Calculated properties

Q: What does HSE06+D3 give for CH4P2S (space group P21212, No. 18) (under 0.5 GPa pressure)?
A: The calculated min. direct gap is 2.463 eV.

Q: What does rev-vdW-DF2 give for Nb2GeSe2 (space group R-3m, No. 166) ([1-100] axis strained uniaxially by -2.4%)?
A: The volume is 20 Å³ per atom.

Q: What does DFT-LDA give for Pd2SnTe3Se3 (space group P3m1, No. 156)?
A: The DOS near EF (about ±0.2 eV) is 0.510 states/eV per atom.

Task: estimate the PBEsol+DMFT result for NiSrSe3 (space group P63mc, No. 186).
Answer: largest paramagnetic-state d-shell local moment at long times 0.133 Bohr magnetons, instantaneous d-shell moment (maximum over sites) 0.977 Bohr magnetons and quasiparticle mass renormalization 1.129

Q: What does DFT (PBEsol) give for Cu3AlTi (space group R3m, No. 160) (R3m chemical order, 57% hetero-pairs)?
A: The calculated bandgap energy is 0.0 eV.

Q: What does HSE06 hybrid DFT give for CS2 (space group P42/mnm, No. 136) (remark: doubtful)?
A: The hole effective mass mh* harmonically averaged over directions is 1.130 m0.

Task: estimate the DFT-LDA result for AlCuPt (space group Imma, No. 74).
Answer: formation energy per atom -0.5 eV per atom

Q: What does DFT (PBEsol) give for Sr2Cu2SnGe3 (space group Amm2)?
A: The volume is 21 Å³ per atom.